Calculated properties

At the r2SCAN level, Al on Si's site next to Au on Si's site in diamond cubic Si [Fd-3m] (net spin 2 μB at charge 0 and 1 μB at charge -1) (remark: the spin is unsure; this method missed its lab check) shows an acceptor ionization energy (-1/0) of 0.42 eV and an E_CBM - E(-1/0) of 0.36 eV.
According to DD-RSH-CAM, the Fe_{Ga} defect in wurtzite GaN [P63mc] (remark: less sure for a partly filled d or f shell; this method missed its lab check) has an acceptor ionization energy (-1/0) of 3.43 eV and an E_CBM - E(-1/0) of 0.21 eV. Experimentally, GaN (P63mc) has a defect level below the conduction band of 0.5 eV (for Fe, acceptor-like trap, approximate). Experimentally, GaN (wurtzite, P63mc) has a defect level below the conduction band of 0.7 eV (for Fe, deep acceptor).
According to r2SCAN, the Sc_{Si} defect in beta-N4Si3 (net spin 1 μB at charge 0 and 0 μB at charge -1) (remark: this method missed its lab check) has an acceptor ionization energy (-1/0) of 0.16 eV and an E_CBM - E(-1/0) of 4.83 eV.
According to DD-r2SCAN, the V_{C}-B_{C} complex in beta-CSi (in its lowest form at each charge) (remark: not checked against measurements) has an E(0/+1) - E_VBM of 2.11 eV, a dε(+1/0)/dP, referenced to the VBM of -5 meV/GPa and a pressure coefficient of the energy separation from the (+1/0) level up to the CBM of 3 meV/GPa.
At the HSE06 level, freestanding monolayer β-antimonene with one adsorbed Ti atom (remark: such values missed their lab check) shows an E(0/+1) - E_VBM of 0.50 eV, a donor ionization energy (0/+1) of 1.31 eV, a (+1/0) charge transition level relative to the vacuum level of -4.75 eV, an acceptor ionization energy (-1/0) of 1.56 eV, an E_CBM - E(-1/0) of 0.24 eV and a (0/-1) charge transition level relative to the vacuum level of -3.68 eV.
At the DD-RSH-CAM level, the Si_{S} defect in 2H-S2W (remark: may be too deep) shows an acceptor ionization energy (-1/0) of 0.35 eV, an E_CBM - E(-1/0) of 1.27 eV, an E(-2/-1) - E_VBM of 1.22 eV and an E_CBM - E(-2/-1) of 0.40 eV.
At the DD-r2SCAN level, N on O's site next to a vacancy of O in wurtzite ZnO [P63mc] (in its lowest form at each charge) (remark: not checked against measurements) shows an E(+1/+2) - E_VBM of 1.06 eV, a dε(+2/+1)/dP, referenced to the VBM of -17 meV/GPa and a pressure coefficient of the energy separation from the (+2/+1) level up to the CBM of 33 meV/GPa.
According to DD-r2SCAN, the V_{Ga}-O_{As} complex in zinc blende AsGa (in its lowest form at each charge) has an E(-2/-1) - E_VBM of 0.50 eV, a dε(-1/-2)/dP, referenced to the VBM of -8 meV/GPa and a pressure coefficient of the energy separation from the (-1/-2) level up to the CBM of 121 meV/GPa.
At the HSE06 level, the C_{Ti} defect in rhombohedral BaO3Ti [R3m] (remark: the carriers may be the host's own; a charge may not be stable; the host's gap is unsure) shows an E(+3/+4) - E_VBM of 0.85 eV, an E_CBM - E(+3/+4) of 3.44 eV, an E(0/+3) - E_VBM of 0.95 eV and an E_CBM - E(0/+3) of 3.34 eV.
At the HSE06 level, Ir on Ti's site in anatase TiO2 [I41/amd] (remark: spin-orbit coupling matters here, and is left out; less sure for a partly filled d or f shell; the host's gap is unsure) shows an E(+3/+4) - E_VBM of 0.50 eV, an E_CBM - E(+3/+4) of 3.19 eV, an E(+2/+3) - E_VBM of 0.77 eV, an E_CBM - E(+2/+3) of 2.91 eV, an E(+1/+2) - E_VBM of 1.67 eV and an E_CBM - E(+1/+2) of 2.02 eV.
At the HSE06 level, one N atom replacing one O atom in amorphous In-Ga oxide (In:Ga atomic ratio 1:1) (at an O site originally bonded to Ga at 1.88 Å, Ga at 1.90 Å, In at 2.18 Å) (remark: a learned potential made the glass; not checked against measurements, and a related check on crystals missed; one site in one model; may include the glass's own relaxation) shows an E(-1/+1) - E_VBM of 1.93 eV.
At the HSE06 level, the O_{i} defect in periclase (MgO) (in its lowest form at each charge) (remark: not checked against measurements) shows an E(-2/0) - E_VBM of 4.97 eV, a dε(0/-2)/dP, referenced to the VBM of 47 meV/GPa and a pressure coefficient of the energy separation from the (0/-2) level up to the CBM of 18 meV/GPa.